We ran RS-DDH+SOC on Ag2GeO6Te (No. 146) (on the lattice of Ag2SiTeO6) and found that its calculated band gap is 2.93 eV.

When HfIr (No. 65) is calculated with HSE06, the density of states within about 0.4 eV of the Fermi level is 0.360 states/eV per atom and the highest zone-centre vibration of the computed cell is 187.6 cm⁻¹.

We ran r2SCAN+D3(BJ) on As3BiS6 (No. 26) and found that its mean distance from Bi to its 3 nearest neighbours is 2.692 Å.

We ran LDA on ordered RuGe0.5Sn0.5 (No. 123) and found that its density of states within about 0.2 eV of the Fermi level is 0.224 states/eV per atom and its mean Fermi velocity is 6.078 10⁵ m/s.

We ran r2SCAN on MgAs2O6 (P-31m) (-2.4% uniaxial strain along [11-20], other dimensions held) (remark: without LO-TO splitting) and found that its top optical phonon is 773 cm⁻¹.

When Ru2PdPtO8 (Immm) is calculated with r2SCAN, the volume is 10.6 Å³ per atom.

We ran PET-OMAD-S (machine-learned potential) on AsGaInP (No. 156) and found that its volume is 24.1 Å³ per atom.

We ran AM05 on Al3InN5Sc (No. 160) and found that its volume is 12.2 Å³ per atom.

When Hf3SSe2Te3 (No. 1) is calculated with r2SCAN+D3(BJ), the calculated smallest direct gap is 1.097 eV.

When Mg2Y (I4/mmm) is calculated with r2SCAN, the resistivity from phonons at 300 K (in the basal plane) is 15.20 μΩ cm, the resistivity from phonons at 300 K (along c) is 22.36 μΩ cm, the electron-phonon coupling constant λ is 0.340 and the electrons' mean free path at 300 K is 8.550 nm.

We ran PBEsol on CPb5Si2 (No. 156) (remark: doubtful) and found that its density of states within about 0.2 eV of the Fermi level is 0.404 states/eV per atom.

When AlGa2N5Sc2 (No. 160) (at 6 GPa) is calculated with r2SCAN, the volume is 9.7 Å³ per atom.